r²SCAN gives Ca2Au8Zn3Ga [C222] an Au 5d orbital occupancy per atom of 9.8, a centroid of the occupied Au 5d PDOS (EF = 0) of -4.83 eV, a Zn 3d orbital occupancy per atom of 10, a centroid of the occupied Zn 3d PDOS (EF = 0) of -7.70 eV, a Ga 4s orbital occupancy per atom of 1.5 and a centroid of the occupied Ga 4s PDOS (EF = 0) of -6.78 eV.
HSE gives Li3NpSb2Se6 [C2/m] a computed bandgap of 1.84 eV.
r²SCAN gives BaSr2Ga2Sn2 [Immm] a mean Ba Bader volume of 29.5 Å3, a mean Sr Bader volume of 23.0 Å3, a mean Ga Bader volume of 27.8 Å3 and a mean Sn Bader volume of 47.4 Å3.
r²SCAN gives Fe7P4 [P-6m2] a 11 component of the elastic stiffness tensor in Voigt notation of 276 GPa, a 12 component of the elastic stiffness tensor in Voigt notation of 91.1 GPa, a 13 component of the elastic stiffness tensor in Voigt notation of 107 GPa, a 33 component of the elastic stiffness tensor in Voigt notation of 265 GPa and a 44 component of the elastic stiffness tensor in Voigt notation of 90.3 GPa.